Simulation summary

LAK predicts that NiNbSi (Pnma) (DFT-r2SCAN optimised structure, b$_0$ < a$_0$ < c$_0$) has a resistivity–mean free path product for transport along a, constant-λ approximation of 13.8 ×10⁻¹⁶ Ω m², a (ρ₀λ)_b, constant mean free path of 25.5 ×10⁻¹⁶ Ω m², a ρλ along the c axis at constant λ of 18.6 ×10⁻¹⁶ Ω m² and a product of bulk resistivity and electron mean free path ρ$_{0λ}$ (constant λ, conductivity averaged over directions) of 18.1 ×10⁻¹⁶ Ω m².

DFT-HSE06 predicts that Ba3Pt4Al4 (Cmcm) (r2SCAN structure, axes b < a < c) has a resistivity–mean free path product for transport along a, constant-λ approximation of 27.7 ×10⁻¹⁶ Ω m², a (ρ₀λ)_b, constant mean free path of 36.2 ×10⁻¹⁶ Ω m², a ρλ along the c axis at constant λ of 24.8 ×10⁻¹⁶ Ω m² and a product of bulk resistivity and electron mean free path ρ$_{0λ}$ (constant λ, conductivity averaged over directions) of 28.8 ×10⁻¹⁶ Ω m².

DFT-r2SCAN gives Ni$_2$YSi$_2$ (I4/mmm) (r2SCAN lattice parameters and atomic positions) a resistivity–mean free path product for transport along a, constant-λ approximation of 11.7 ×10⁻¹⁶ Ω m², a ρλ along the c axis at constant λ of 8.42 ×10⁻¹⁶ Ω m² and a product of bulk resistivity and electron mean free path ρ$_{0λ}$ (constant λ, conductivity averaged over directions) of 10.3 ×10⁻¹⁶ Ω m².

DFT-r2SCAN predicts that Heusler GaCu$_2$Sc (r2SCAN lattice parameters and atomic positions) has a ρλ at constant λ of 13.0 ×10⁻¹⁶ Ω m².

DFT-HSE06 predicts that Nb$_4$KO$_5$F (P4/mmm) (r2SCAN lattice parameters and atomic positions) has a resistivity–mean free path product for transport along a, constant-λ approximation of 27.7 ×10⁻¹⁶ Ω m², a ρλ along the c axis at constant λ of 335 ×10⁻¹⁶ Ω m² and a product of bulk resistivity and electron mean free path ρ$_{0λ}$ (constant λ, conductivity averaged over directions) of 39.9 ×10⁻¹⁶ Ω m².

r²SCAN + SOC gives CsCl-type LuCd (Pm-3m) (r2SCAN structure) a ρλ at constant λ of 12.5 ×10⁻¹⁶ Ω m².

DFT-r2SCAN gives NiLuBC (P4/nmm) (r2SCAN lattice parameters and atomic positions) a resistivity–mean free path product for transport along a, constant-λ approximation of 25.7 ×10⁻¹⁶ Ω m², a ρλ along the c axis at constant λ of 20.1 ×10⁻¹⁶ Ω m² and a product of bulk resistivity and electron mean free path ρ$_{0λ}$ (constant λ, conductivity averaged over directions) of 23.5 ×10⁻¹⁶ Ω m².

LAK gives NiSc$_3$Si$_3$ (C2/m) (DFT-r2SCAN optimised structure, b$_0$ < a$_0$ < c$_0$) a product of bulk resistivity and electron mean free path ρ$_{0λ}$ (constant λ, conductivity averaged over directions) of 24.5 ×10⁻¹⁶ Ω m².